With r2SCAN, we obtain for interstitial V in TaN in P-6m2 a Bader charge of V of 0.36 e, a magnetic moment of V of 0 μB, a relaxation volume of 18.6 Å³ and a shortest V-N distance of 1.70 Å.